Computed values

crystal; space group; system; functional; remark; result
4H-silicon carbide; #186; native carbon interstitial, most stable geometry for each charge state; HSE06; "the spin is unsure; not checked against measurements"; "transition level above valence band (+1/0) 1.51 eV; pressure coefficient of the transition level's height above the valence band (+1/0) 8 meV/GPa; pressure coefficient of the transition level's depth below the conduction band (+1/0) -6 meV/GPa"
triclinic ordered Hf0.5Zr0.5O2; #2; silicon-on-oxygen substitution, ordered alloy, 2i site coordinated by 1 Hf, 2 Zr and 1 O, mean distance 2.20 Å; DD-RSH-CAM; -; "transition level above valence band (+4/+2) 4.07 eV; transition level below conduction band (+4/+2) 2.45 eV; transition level above valence band (+2/0) 5.08 eV; transition level below conduction band (+2/0) 1.43 eV; transition level above valence band (0/-2) 5.40 eV; transition level below conduction band (0/-2) 1.11 eV"
B-tantalum pentoxide; #15; iridium-on-tantalum substitution; r2SCAN with HSE06 band edges; "spin-orbit coupling matters here, and is left out; less sure for a partly filled d or f shell; the host's gap is unsure"; "transition level above valence band (0/-1) 2.32 eV; transition level below conduction band (0/-1) 2.42 eV; transition level above valence band (-1/-2) 2.77 eV; transition level below conduction band (-1/-2) 1.98 eV"
w-aluminum nitride; -; ruthenium-on-aluminum substitution; G0W0 from r2SCAN + r2SCAN relaxation energies; "less sure for a partly filled d or f shell; the host's gap may be too narrow; not converged with the cell's size; not checked against measurements"; "transition level above valence band (+2/+1) 1.32 eV; transition level above valence band (+1/0) 3.16 eV"
monoclinic hafnium oxide; -; vacancy–zirconium defect pair (V(O)–Zr(Hf)), 3-fold Hf-coordinated O site, mean distance 2.08 Å, total magnetic moment 1 μB for q = +1 and 0 μB for q = 0, metastable configuration for q = 0; HISS; this method missed its lab check; "transition level above valence band (+1/0) 4.75 eV; transition level below conduction band (+1/0) 1.83 eV"
2H-MoSe2; P63/mmc; Sn on Se's site; DD-RSH-CAM; -; "transition level above valence band (0/-1) 0.63 eV; transition level below conduction band (0/-1) 0.76 eV; transition level above valence band (-1/-2) 0.98 eV; transition level below conduction band (-1/-2) 0.41 eV"
Hf-doped 2H-WSe2 monolayer (free-standing) with Hf replacing W and a neighbouring adsorbed H atom; -; -; r2SCAN+rVV10; "the same atoms are lower as another defect; such values missed their lab check"; "transition level above valence band (0/-1) 0.55 eV; transition level below conduction band (0/-1) 1.16 eV; transition level relative to the vacuum level (0/-1) -4.80 eV"
single Ti atom adsorbed on the Se side of free-standing 2H Janus WSSe monolayer; -; -; dielectric-dependent range-separated hybrid r2SCAN; such values missed their lab check; "transition level above valence band (+2/+1) 0.14 eV; transition level below conduction band (+2/+1) 2.62 eV; transition level relative to the vacuum level (+2/+1) -5.98 eV"
hexagonal lanthanum oxide; -; chromium-on-lanthanum substitution, most stable geometry for each charge state; DD-r2SCAN; not checked against measurements; "transition level above valence band (0/-1) 3.50 eV; pressure coefficient of the transition level's height above the valence band (0/-1) 6 meV/GPa; pressure coefficient of the transition level's depth below the conduction band (0/-1) -3 meV/GPa"
2H-molybdenum disulfide; #194; sodium interstitial; r2SCAN+rVV10 with HSE06 band edges + a hydrogenic model with r2SCAN's band mass; a lower state may be missing; "transition level above valence band (+1/0) 1.39 eV; transition level below conduction band (+1/0) 0.09 eV"
monoclinic As2Se3 (arsenic triselenide); #12; ruthenium-on-arsenic substitution, 4i Wyckoff site, 6 Se neighbours, mean distance 2.68 Å; r2SCAN+rVV10 with HSE06 band edges; "less sure for a partly filled d or f shell; a charge may not be stable; the carriers may be the host's own; this method missed its lab check"; "transition level above valence band (-1/-3) 1.00 eV; transition level below conduction band (-1/-3) 0.06 eV"
beta-silicon nitride; -; arsenic-on-silicon substitution, net magnetization 1 μB (q = 0), 0 μB (q = -1), metastable geometry for q = 0; r2SCAN; "it has rearranged away from the named sites; one charge is never the lowest (negative U); this method missed its lab check"; "transition level above valence band (0/-1) 1.16 eV; transition level below conduction band (0/-1) 3.82 eV"
diamond cubic silicon; -; vacancy–germanium defect pair (V(Si)–Ge(Si)), most stable geometry for each charge state; HSE06; the spin is unsure; "transition level above valence band (+1/0) 0.15 eV; pressure coefficient of the transition level's height above the valence band (+1/0) -80 meV/GPa; pressure coefficient of the transition level's depth below the conduction band (+1/0) 62 meV/GPa"
substrate-free 1L 1T-SnSe2 containing an intralayer Sn interstitial; -; -; HSE06; "a shallow level, mostly set by the cell's size; depends on the cell's size; the same atoms are lower as another defect; such values missed their lab check"; "transition level above valence band (+2/+1) 0.60 eV; transition level below conduction band (+2/+1) 0.92 eV; transition level relative to the vacuum level (+2/+1) -5.97 eV"
wurtzite ZnO; P63mc; vacancy of O next to interstitial H, net spin 0 μB at charge +3 and 1 μB at charge +2, in a metastable form at charge +2; DD-r2SCAN; "one charge is never the lowest (negative U); the pair isn't bound at some charges"; "transition level above valence band (+3/+2) 2.28 eV; transition level below conduction band (+3/+2) 1.07 eV"
wurtzite BeO; P63mc; vanadium (V, which isn't a vacancy) on Be's site; r2SCAN with HSE06 band edges; "less sure for a partly filled d or f shell; the host's gap may be too narrow; this method missed its lab check"; "transition level above valence band (+2/+1) 2.29 eV; transition level below conduction band (+2/+1) 7.28 eV; transition level above valence band (+1/0) 5.41 eV; transition level below conduction band (+1/0) 4.16 eV; transition level above valence band (0/-1) 7.54 eV; transition level below conduction band (0/-1) 2.02 eV"